Calculated properties

Task: estimate the ωB97M-V/SMD//B3LYP-D4 result for the second transition state in the aqueous oxidation of the Si-Si bond of Si(OH)3-SiH2SiH3 (a cluster model of silicon) by peracetic acid (3 further explicit waters, etchant at 1 mol/L, multistep oxidation; at this point: Si-O forms, Si-Si breaks and O-O breaks).
Answer: Wiberg bond order (WBO) of the silicon–silicon bond to the leaving group 0.71, IAO net charge q(Si) of the central atom 1.58 e and IAO charge on the leaving Si 0.13 e

Task: estimate the ωB97M-V/SMD//B3LYP-D4 result for the first intermediate in the aqueous cleavage of the Si-Si bond of Si(OH)F-Si on an edge of a ten-atom cage cut from silicon and capped with H, as on a (100) face (a cluster model of silicon) by NH2O⁻ (3 further explicit waters, etchant at 1 mol/L, associative path; at this point: adduct).
Answer: Wiberg bond order (WBO) of the silicon–silicon bond to the leaving group 0.87, IAO net charge q(Si) of the central atom 1.18 e and IAO charge on the leaving Si -0.04 e

Q: What does ωB97M-V/SMD//B3LYP-D4 give for the second intermediate in the aqueous cleavage of the Si-Si bond of SiH(OSiH3)(SiH3)-SiH3 (a cluster model of silicon's native oxide) by NH2O⁻ (3 further explicit waters, etchant at 1 mol/L, associative path; at this point: with the bond broken and a new group on the center)?
A: The Wiberg bond order (WBO) of the silicon–silicon bond to the leaving group is 0.12, the IAO net charge q(Si) of the central atom is 1.16 e and the IAO charge on the leaving Si is -0.27 e.

Task: estimate the ωB97M-V/SMD//B3LYP-D4 result for the first intermediate in the aqueous cleavage of the Si-Si bond of Si(OH)3-SiH(SiH3)2 (a cluster model of silicon) by water (3 further explicit waters, in pure water, associative path; at this point: adduct).
Answer: Wiberg bond order (WBO) of the silicon–silicon bond to the leaving group 0.85, IAO net charge q(Si) of the central atom 1.55 e and IAO charge on the leaving Si -0.10 e

Q: What does ωB97M-V/SMD//B3LYP-D4 give for the second transition state in the aqueous cleavage of the Si-Si bond of Si(OH)3-SiH2CH3 (a cluster model of carbon-doped silicon) by HF (3 further explicit waters, etchant at 1 mol/L, associative path; at this point: Si-Si breaks and 3 H transfers)?
A: The Wiberg bond order (WBO) of the silicon–silicon bond to the leaving group is 0.14, the IAO net charge q(Si) of the central atom is 1.95 e and the IAO charge on the leaving Si is -0.02 e.